Q: What does rev-vdW-DF2 give for the step HF* + O* → OH* + F* on the (211) facet of Ir (remark: this method missed its lab check)?
A: The reaction barrier referenced to the separately adsorbed reactants is 0.04 eV.

Q: What does transition-state theory on r2SCAN+rVV10 give for the reaction [C2H3O2]* + Ru(EtCp)(NC4H4) → EtCp* + [C2H3O2]Ru(NC4H4) (Ru(EtCp)(NC4H4) = (ethylcyclopentadienyl)(pyrrolyl)ruthenium) at a full inhibitor layer of acetic acid (bound by AcOH + OH* → C2H3O2* + H2O; 0.7 per nm²) on SiOCH model surface of methylated a-SiO₂ (2.8 Si-CH₃/nm², 1.4 OH/nm²) (1.45 nm² cell, gas at 10 Pa) (remark: not checked against measurements; a higher saddle may lie on the way; from a constrained structure, not a true saddle; one patch of a glass that a learned potential made; the by-product is still bonded; the constraint may raise the top; the slab may have a lower form; with estimated vibrations)?
A: The log10(net TOF / s⁻¹) at 150 °C, without competing reactions is -40.5, the log10(net TOF / s⁻¹) at 250 °C, without competing reactions is -33.2 and the log10(net TOF / s⁻¹) at 350 °C, without competing reactions is -28.2.

Task: estimate the optB88-vdW//r2SCAN+rVV10 result for the reaction O-H* + MoO2Cl2 → O-MoO2Cl* + HCl at a full inhibitor layer of ethanol (bound by EtOH + OH* → C2H5O* + H2O; 5.4 per nm²), less one molecule per cell, on a-Al₂O₃ with an OH site density of 7.2 sites/nm² (1.11 nm² cell) (remark: not checked against measurements; one patch of a glass that a learned potential made; the slab has a lower form).
Answer: ETS relative to the separated reactants -0.38 eV, energy barrier with respect to the adsorbed state 0.65 eV, adsorbed-product state energy with respect to the isolated reactants -0.43 eV and ΔE, separated reactants → separated products -0.36 eV

Task: estimate the r2SCAN-D4//ωB97X-D3(BJ) result for the gas-phase ion-pair formation e⁻ + HiPr-amd → (CH3)2CHNHC(CH3)NC(CH3)2⁺ + H⁻ + e⁻ (parent molecule: N,N'-diisopropylacetamidine) (remark: not checked against measurements).
Answer: thermochemical threshold at 0 K 7.64 eV

Q: What does LAK on r2SCAN geometries give for an O atom (neighbours Zn at 1.95 Å (which has 4 O), Zn at 1.98 Å (5 O), Zn at 2.03 Å (5 O), Zn at 2.12 Å (4 O); 2.5 Å from the defect) at interstitial H (charge 0; as H on metal; nearest metals Zn at 1.7 Å, Zn at 2.0 Å, Zn at 3.0 Å, Zn at 3.2 Å and In at 3.3 Å) in non-crystalline In–Ga–Zn oxide with [In]:[Ga]:[Zn] = 1:1:4 (remark: a learned potential made the glass; the structure isn't a minimum in HSE06; this form is never the stable one in HSE06)?
A: The oxygen-17 isotropic hyperfine coupling (HFC) is -43.8 MHz, the smallest-magnitude ¹⁷O A-tensor principal component is -16.4 MHz, the intermediate-magnitude ¹⁷O A-tensor principal component is -16.7 MHz and the principal value of A(¹⁷O) with the largest magnitude is -98.2 MHz.

Q: What does r²SCAN give for an additional Al atom in F-doped silica glass (SiOF) with 7% F (charge +3, mean over cells' lowest sites) (remark: the glass is a bond-switching model)?
A: The QTAIM charge of Al is 2.60 e and the net spin magnetization is 0 μB.

Task: estimate the B2GP-PLYP-D3(BJ)//ωB97X-D3(BJ) result for gaseous ReOF3 (name: trifluorooxorhenium) (remark: the singlet is spin-contaminated, so the true gap may differ much).
Answer: ΔE(triplet → singlet) excluding zero-point energy 0.20 eV

Q: What does r2SCAN+rVV10 give for C2H6 adsorbed on bare bixbyite In2O3(111) (coverage 0.56 per nm², intact)?
A: The net Bader charge of the adsorbate is 0.01 e and the shift in the local vacuum level above the surface upon adsorption is -0.20 eV.